Simulation summary

HSEsol gives RaCd18Zn17Se35S in Cm a calculated band gap of 1.8 eV.
r²SCAN gives pyrochlore Mn2Sc2O7 a calculated band gap of 2.1 eV.
r2SCAN+rVV10 predicts that barium metaborate (BaB2O4) in R3c, #161 has a formation energy of -2.9 eV/atom.
r²SCAN predicts that In1 Ni3 Pt6 Sb6 Sn2 in Cmcm, #63 has a volume of 21 Å³/atom.
r²SCAN gives C6 Mg1 Nb12 Pb1 Si4 in P-6, #174 a bulk modulus of 185 GPa.
r2SCAN+rVV10 gives the (130) facet of Cd2 La1 Pt1 in Cmcm, #63 a surface energy of 1.2 J/m2.
r2SCAN+rVV10 gives Br10 C2 Ca3 Pr4 in P-1, #2 a density of 4.51 g/cm³ and an energy above competing phases of 83 meV/atom.
HSE06 predicts that Pr3Al3V2O12 in Ia-3d (remark: 4f moments left out) has a magnetic moment of 0.2 μB/atom.
r²SCAN gives the (100) surface of Ca7AgZn8O16 in Pm (remark: may be polar) a surface energy of 1.3 J/m2.
r²SCAN predicts that Ca4Hf3TiO12 in R-3 has a formation energy of -3.6 eV/atom.
r²SCAN gives Be8 Hf9 N18 in Cm, #8 a density of 8.32 g/cm³, an energy above competing phases of 246 meV/atom, a cohesive energy of 6.31 eV/atom and a states at Fermi level of 0.24 per eV per atom.
HSE06 predicts that As1 In1 O6 Si1 in P-31c, #163 has a volume of 10 Å³/atom.
r²SCAN gives Pb2O3 in P21/c a density of 9.82 g/cm³, an energy above competing phases of 9 meV/atom and a cohesive energy of 3.93 eV/atom. When it is measured, the density is 10.05 g/cm³ (monoclinic).
r²SCAN predicts that Cs1 Ga3 Hg4 In2 S6 Se6 in P1, #1 has a formation energy of -0.7 eV/atom.
r²SCAN predicts that the (01-12) surface of Li3DyAs2 in P-3m1 has a surface energy of 0.8 J/m2.
r²SCAN gives ilmenite-type MgSnO3 in R-3 a magnetic moment of 0.0 μB/atom.